Within r²SCAN+rVV10, Ba2ZnN2(001) covered by manganese bismuth (10-10), coincidence cell 2 is found to have a shortest nearest-neighbor distance across the interface of 3.59 Å and an interface dipole potential step ΔV of 2.50 eV.
Within r²SCAN+rVV10, Fm-3m NiSi2(111) on P63/m Sr3GaN3(0001) is found to have a shortest nearest-neighbor distance across the interface of 1.83 Å and an interface dipole potential step ΔV of 2.56 eV.
Within r²SCAN+rVV10, lutetium oxide (110) covered by palladium(100), coincidence cell 2 is found to have a shortest nearest-neighbor distance across the interface of 2.13 Å and an interface dipole potential step ΔV of 1.93 eV.
Within r²SCAN+rVV10, hafnium germanate (001) covered by tantalum(100) is found to have a shortest nearest-neighbor distance across the interface of 2.07 Å and an interface dipole potential step ΔV of 0.173 eV.
Within r²SCAN+rVV10, Fm-3m Al(111) on P21/c Bi2O3(10-1), fit 3 is found to have a shortest nearest-neighbor distance across the interface of 1.79 Å and an interface dipole potential step ΔV of 0.909 eV.
Within r²SCAN+rVV10, Fm-3m CoSi2(110) on Pnma Sb2S3(101) is found to have a shortest nearest-neighbor distance across the interface of 2.14 Å and an interface dipole potential step ΔV of -0.546 eV.
Within r²SCAN+rVV10, zinc tin antimonide (110) covered by NdGa2(10-12) is found to have a shortest nearest-neighbor distance across the interface of 2.49 Å and an interface dipole potential step ΔV of -1.88 eV.
SrAgP(10-10) covered by ruthenium aluminide (110) was studied in r²SCAN+rVV10, where its shortest nearest-neighbor distance across the interface equals 2.25 Å and its interface dipole potential step ΔV equals 1.31 eV.
antimony selenide (100) covered by scandium arsenide (100) was studied in r²SCAN+rVV10, where its shortest nearest-neighbor distance across the interface equals 2.71 Å and its interface dipole potential step ΔV equals -0.0483 eV.
Within r²SCAN+rVV10, Pm-3m LaSn3(110) on F-43m CdTe(110) is found to have a shortest nearest-neighbor distance across the interface of 2.82 Å and an interface dipole potential step ΔV of -0.880 eV.
P4/mmm TiAl(101) on Fm-3m RbCl(110), fit 4 was studied in r²SCAN+rVV10, where its shortest nearest-neighbor distance across the interface equals 2.54 Å and its interface dipole potential step ΔV equals 2.48 eV.
zinc aluminate (111) covered by platinum(111), coincidence cell 2 was studied in r²SCAN+rVV10, where its shortest nearest-neighbor distance across the interface equals 2.24 Å.